First-principles data

formula & space group & case & method & remark & result \\
\hline
α-Al2O3 & - & substitutional Hg on the Al site, total magnetic moment 0 μB for q = -1 and 1 μB for q = -2 & DD-r2SCAN + one-dimensional multiphonon theory with HSE06 coupling & from an extrapolated curve; such values missed their lab check badly, and real capture can be far faster & direct MPE electron capture cross section at 300 K (initial charge -1) 1.5e-15 cm² \\
zinc-blende InP & F-43m & substitutional Ag on the In site, total magnetic moment 1 μB for q = -1 and 0 μB for q = -2 & r2SCAN + one-dimensional multiphonon theory with HSE06 coupling & other routes probably dominate; such values missed their lab check badly, and real capture can be far faster & direct MPE electron capture cross section at 300 K (initial charge -1) 1.5e-21 cm² \\
anatase (TiO2) & - & substitutional Co on the Ti site, total magnetic moment 3 μB for q = +2 and 2 μB for q = +1, metastable configuration at q = +2 & HISS + one-dimensional multiphonon theory with HSE06 coupling & the same atoms are lower as another defect; the host also self-traps holes; such values missed their lab check badly, and real capture can be far faster & hole trapping cross-section at 300 K, direct multiphonon mechanism, trap charge +1 before capture 1.1e-15 cm² \\
alpha-quartz SiO2 & - & substitutional P on the Si site complexed with substitutional B on the Si site, total magnetic moment 1 μB for q = -1 and 0 μB for q = -2, metastable configuration at q = -2 & HSE06 + one-dimensional multiphonon theory & one charge is never the lowest (negative U); the pair isn't bound at some charges; the repulsion is overstated; such values missed their lab check badly, and real capture can be far faster & direct MPE electron capture cross section at 300 K (initial charge -1) 5.4e-20 cm²; direct MPE electron capture cross section at 150 K (initial charge -1) 1e-21 cm²; direct MPE electron capture cross section at 450 K (initial charge -1) 4e-19 cm²; electron trapping coefficient at 300 K via direct multiphonon emission, trap charge state -1 prior to capture 9.1e-13 cm³/s; local Arrhenius activation energy of the electron-capture cross-section σ_n at about 300 K, trap charge -1 before capture 0.14 eV \\
α-GaN & - & substitutional Ca on the Ga site complexed with substitutional B on the Ga site, total magnetic moment 1 μB for q = 0 and 0 μB for q = -1 & r2SCAN + one-dimensional multiphonon theory with HSE06 coupling & such values missed their lab check badly, and real capture can be far faster & direct MPE electron capture cross section at 300 K (initial charge 0) 1.1e-20 cm² \\
4H-SiC & P63mc & Si on C's site next to a vacancy of C, on the hexagonal site of C and the quasi-cubic site of C, net spin 1 μB at charge +1 and 0 μB at charge 0, in a metastable form at charge +1 & HISS + one-dimensional multiphonon theory with HSE06 coupling & from an extrapolated curve; such values missed their lab check badly, and real capture can be far faster & hole trapping cross-section at 300 K, direct multiphonon mechanism, trap charge 0 before capture 1.8e-17 cm² \\
HfZrO4 & Pc & S on O's site, on the O site with 2 Hf + 1 Zr neighbours at a mean 2.11 Å, net spin 0 μB at charge +4 and 1 μB at charge +3, in a metastable form at charge +4 & HISS + one-dimensional multiphonon theory with HSE06 coupling & it has rearranged away from the named sites; one charge is never the lowest (negative U); the host also self-traps holes; the repulsion is overstated; such values missed their lab check badly, and real capture can be far faster & hole trapping cross-section at 300 K, direct multiphonon mechanism, trap charge +3 before capture 1.8e-19 cm² \\
CuAu-I ordered In0.5Ga0.5As & - & substitutional Cu on the Ga site, total magnetic moment 1 μB for q = -1 and 0 μB for q = -2 & HSE06 + one-dimensional multiphonon theory & other routes probably dominate; such values missed their lab check badly, and real capture can be far faster & direct MPE electron capture cross section at 300 K (initial charge -1) 1.1e-19 cm²; direct MPE electron capture cross section at 150 K (initial charge -1) 8.5e-20 cm²; direct MPE electron capture cross section at 450 K (initial charge -1) 1.1e-19 cm²; electron trapping coefficient at 300 K via direct multiphonon emission, trap charge state -1 prior to capture 6.6e-12 cm³/s; local Arrhenius activation energy of the electron-capture cross-section σ_n at about 300 K, trap charge -1 before capture 0.00 eV \\
HfO2 & Pca21 & substitutional N on the O site, O site in a shell of 3 Hf, mean radius 2.10 Å, charge states +3 and +2 with net moments of 0 μB and 1 μB respectively & HISS + one-dimensional multiphonon theory with HSE06 coupling & it has rearranged away from the named sites; a lower electronic state was found; the carrier changes its orbital on the way; one vibration describes it poorly; from an extrapolated curve; near or past the s-wave limit, so it only shows fast capture; such values missed their lab check badly, and real capture can be far faster & direct MPE electron capture cross section at 300 K (initial charge +3) 5.9e-13 cm² \\
rutile SnO2 & P42/mnm & substitutional Ag on the Sn site, total magnetic moment 1 μB for q = 0 and 2 μB for q = -1 & r2SCAN + one-dimensional multiphonon theory with HSE06 coupling & such values missed their lab check badly, and real capture can be far faster & direct MPE electron capture cross section at 300 K (initial charge 0) 4.3e-17 cm² \\
w-AlN & - & substitutional Re on the Al site, total magnetic moment 4 μB for q = 0 and 5 μB for q = -1, metastable configuration at q = 0 & DD-r2SCAN + one-dimensional multiphonon theory with HSE06 coupling & such values missed their lab check badly, and real capture can be far faster & direct MPE electron capture cross section at 300 K (initial charge 0) 1.5e-18 cm² \\
wurtzite ZnO & P63mc & S on O's site next to a vacancy of O, net spin 0 μB at charge +2 and 1 μB at charge +1, in a metastable form at charge +1 & DD-r2SCAN + one-dimensional multiphonon theory with HSE06 coupling & one charge is never the lowest (negative U); from an extrapolated curve; near or past the s-wave limit, so it only shows fast capture; such values missed their lab check badly, and real capture can be far faster & direct MPE electron capture cross section at 300 K (initial charge +2) 6.4e-12 cm² \\
zinc-blende GaAs & F-43m & interstitial N, net spin 1 μB at charge 0 and 0 μB at charge -1 & r2SCAN + one-dimensional multiphonon theory with HSE06 coupling & such values missed their lab check badly, and real capture can be far faster & direct MPE electron capture cross section at 300 K (initial charge 0) 1.7e-16 cm² \\
InGaZnO4 & P2/m & W on In's site next to a vacancy of Ga, with its cations ordered, on the In site with 6 O neighbours at a mean 2.19 Å, net spin 2 μB at charge +2 and 1 μB at charge +1 & r2SCAN + one-dimensional multiphonon theory with HSE06 coupling & one charge would lose its carrier to a band; such values missed their lab check badly, and real capture can be far faster & hole trapping cross-section at 300 K, direct multiphonon mechanism, trap charge +1 before capture 3.1e-21 cm² \\
diamond cubic Si & Fd-3m & N on Si's site next to Sn on Si's site, net spin 1 μB at charge 0 and 0 μB at charge -1 & HSE06 + one-dimensional multiphonon theory & from an extrapolated curve; other routes probably dominate; such values missed their lab check badly, and real capture can be far faster & hole trapping cross-section at 300 K, direct multiphonon mechanism, trap charge -1 before capture 3.8e-19 cm²; hole trapping cross-section at 150 K, direct multiphonon mechanism, trap charge -1 before capture 1.6e-21 cm²; hole trapping cross-section at 450 K, direct multiphonon mechanism, trap charge -1 before capture 7e-18 cm²; hole capture coefficient C_p at 300 K by direct multiphonon capture, initial charge state -1 5.9e-12 cm³/s; E_a(σ_p) near 300 K, q = -1 before capture 0.20 eV \\
cubic Y2O3 & Ia-3 & N on O's site, net spin 2 μB at charge +3 and 1 μB at charge +2 & DD-r2SCAN + one-dimensional multiphonon theory with HSE06 coupling & it has rearranged away from the named sites; one charge is never the lowest (negative U); the host also self-traps holes; the repulsion is overstated; such values missed their lab check badly, and real capture can be far faster & hole trapping cross-section at 300 K, direct multiphonon mechanism, trap charge +2 before capture 1.1e-22 cm² \\